Computed values

Q: What does PET-OMAD-S (machine-learned potential) give for V4C (#141)?
A: The lowest zone-centre optic mode frequency (negative when imaginary) is 74.61 1/cm.